First-principles data

formula  space group  system  theory  mean atomic volume [A^3/atom]
Y3Au2In  P4/mmm  +2% biaxial strain in the (100) plane  WC  23.5